Computed values

r²SCAN+D3(BJ) run on strontium indate in No. 139 finished: formation energy = -2.1 eV/atom
hybrid DFT (HSE06) run on ScZrB₄ in No. 191 finished: formation energy = -1.0 eV/atom
DFT (r2SCAN) run on SrAg2GeS2Se2 in P21212 finished: formation energy = -0.8 eV/atom
DFT (LDA) run on BiPt₂SbAs₂ in No. 4 (remark: doubtful: it includes the strain energy of another functional's geometry) finished: formation energy = -0.4 eV/atom
MACE-MPA-0 (machine-learned potential) run on CoAu2NiIn in P3m1 finished: formation energy = 0.3 eV/atom
DFT-PBEsol run on NiFe₇ in No. 10 finished: formation energy = 0.0 eV/atom
PET-OMAD-S (machine-learned potential) run on Ga7P2As4Sb in R3m finished: formation energy = -0.3 eV/atom
PET-MAD-S 1.6 (machine-learned potential) run on ordered Au₂Sn₀.₅Ge₀.₅Sb in No. 74, Imma ordered phase, 46% dissimilar pairs (remark: doubtful: it relaxed to a cell whose proportions differ from the given one's by over 8%) finished: formation energy = 0.1 eV/atom
SCAN run on CsInSe in P4/nmm finished: formation energy = -0.7 eV/atom
DFT-PBEsol run on BiPSe₃ in No. 11 finished: formation energy = -0.1 eV/atom
MACE-MPA-0 (machine-learned potential) run on NbHfPbCaO₆ in No. 129 finished: formation energy = -2.7 eV/atom
hybrid DFT (HSE06) run on Pd₃Pt₂Si₄ in No. 156 finished: formation energy = -0.5 eV/atom